Simulation summary

- Y-substituted wurtzite Al₀.₇₅Sc₀.₂₅N (16.7% cation-site substitution), (0001) thin film under 0% biaxial strain, one quasirandom Al₂₈Sc₁₂Y₈N₄₈ supercell: r2SCAN+rVV10 (remark: not checked against measurements) ε11^S (static, ⊥ c) 10.32, ε33^S (static) 14.36
- [SbF₅(H₂O)] dissolved in water, octahedral, S = 0: ωB97M-V/SMD//B3LYP-D4 with no outer waters min. Sb-F Wiberg bond order (WBO) 0.55, highest Wiberg bond index (WBI) between Sb and F 0.56, WBI for the Sb–O_water bond 0.40
- gas-phase dissociative ionization e⁻ + WF5(OiPr) → WF5 + OiPr⁺ (rearranged) + 2 e⁻: B2GP-PLYP-D3(BJ)//ωB97X-D3(BJ) (remark: not checked against measurements) thermodynamic threshold energy at 0 K 9.85 eV
- inward migration of atomic carbon at the (110) surface of molybdenum, C areal density 1.8 nm⁻², from the energetically preferred site in the top 2.15 Å to that 2.15–4.3 Å below the surface: r2SCAN+rVV10 + harmonic transition-state theory on rescaled rev-vdW-DF2 geometries and vibrations log₁₀(k/s⁻¹) at 200 °C -10.9, log₁₀(k/s⁻¹) at 300 °C -6.7, log₁₀(k/s⁻¹) at 400 °C -3.8